DFT results

| formula | space group | functional | ε_STH − ε_VBM [eV] | STH binding energy [eV] |
|---|---|---|---|---|
| monoclinic Cs3HS2 | P21/c, monoclinic | r2SCAN+rVV10 | 1.00 | 0.458 |
| orthorhombic F5HfRb | Cmce, orthorhombic | DFT-r2SCAN | 5.46 | 2.223 |
| monoclinic Al2CaO4 | P21/m, monoclinic | DFT-r2SCAN | 2.30 | 0.689 |
| RbTaB2O6 | Pmn21 | DFT-r2SCAN | 2.81 | 1.113 |
| O4SiZn2-III | Pnma, orthorhombic | DFT-r2SCAN | 1.86 | 0.565 |
| rhombohedral B2O6Sr3 | R-3c, rhombohedral | DFT-r2SCAN | 2.13 | 0.753 |
| orthorhombic BiO4Ta | Pbcn, orthorhombic | DFT-r2SCAN | 0.91 | 0.13 |
| triclinic Al10Ge2O19 | P1, triclinic | DFT-r2SCAN | 2.91 | 1.247 |